Simulation summary

We ran r2SCAN on Pb2AlNbO6 in Fm-3m and found that its density is 8.66 g/cm³ and its cohesive energy is 5.62 eV/atom.
We ran r2SCAN on HfNb₃Ge₄Sb₃Te in P4mm, no. 99 and found that its mean surface energy of the equilibrium shape is 0.63 J/m², its share of the equilibrium shape on its main form of face is 65 %, its flatness of the equilibrium shape is 3.91, its elongation of the equilibrium shape is 1, its sphericity of the equilibrium shape is 0.69 and its formation energy of a 5 nm particle is -0.295 eV per atom.